DFT results

Compound; Symmetry; System; Method; Remark; Result
IrPt3Rh4; R-3m; at p = 1.5 GPa; r2SCAN; -; "a-axis length 5.450 Å; lattice parameter c 13.33 Å; crystal density 17.27 g/cc; mean nearest-neighbor separation 2.723 Å; distance from rhodium to the closest atom in its first coordination shell 2.723 Å; first-shell Rh bond distance (max.) 2.725 Å"
Gd6TeO12; R-3; -; r2SCAN; -; "directionally averaged hole effective mass (harmonic mean) 1.940 m₀; VRH shear modulus G 69.78 GPa; E_VRH 181.0 GPa; elastic stiffness coefficient c11 240.0 GPa; elastic stiffness coefficient c12 115.2 GPa; elastic stiffness coefficient c13 94.03 GPa"
RbK2Cu3AsP; R3m; -; HSE06; doubtful: it includes the strain energy of another functional's geometry; E_mix (ref. RbK2Cu3As2 and RbK2Cu3P2, both R-3m) 0.248 meV per atom
PtPdSi4; P4/mmm; -; PET-OMAD-S (machine-learned potential); -; "VRH shear modulus G 12.05 GPa; E_VRH 35.15 GPa; elastic stiffness coefficient c11 156.8 GPa; elastic stiffness coefficient c12 134.4 GPa; elastic stiffness coefficient c13 131.4 GPa; elastic stiffness coefficient c33 153.1 GPa"